dipolar dissociation (DD) channel e⁻ + AsCl₂(NCO) → [NCO]⁻ + [AsCl₂]⁺ + e⁻ (gas phase) | CCSD(T)//ωB97X-D3(BJ) (remark: not checked against measurements) | minimum energy thermochemically required for the reaction at 0 K: 8.32 eV
a free-standing (110) film of 8 cation layers cut from polar orthorhombic (Pca21) HfO2, polar axis c, with 1 HF taken up on each face per 36 Å² cell | one-shot HSE06 on r²SCAN+rVV10 orbitals and geometries (remark: not checked against measurements) | E_surf (mean of both faces, relative to the crystal and free HF at 0 K): 0.46 J m⁻² | E_rel w.r.t. monoclinic P21/c bulk and HF(g) at 0 K: 202.9 meV per cation | bulk energy difference ΔE, parent phase minus monoclinic (P21/c) phase: 71.9 meV per cation | ΔE per adsorbed HF with respect to the clean film (negative when adsorption is favored): -2.759 eV
anatase cell of 8 TiO₂ units with 3 of its titanium atoms replaced by silicon, one quasi-random cell, stress-free, space group P2 | DD-PBE0 on r²SCAN+rVV10 geometries (remark: not checked against measurements) | calculated band gap: 3.74 eV
H₃PO₄-assisted hydrolysis of the Si–N bond in the silicon nitride cluster model Si(NH₂)F₂-NH₂ in aqueous solution, 3 further explicit waters, etchant at 1 mol/L, associative path | r²SCAN-D4/SMD//B3LYP-D4 (remark: this method missed its lab check; the change with temperature is unreliable; ωB97M-V's Si-N barriers are far below those from measured etch rates) | log10 of the reaction rate per bond in 1/s from the Eyring equation at 80 °C with 1 M etchant: 3.8 | log10 of the reaction rate per bond in 1/s from the Eyring equation at 160 °C with 1 M etchant: 5.8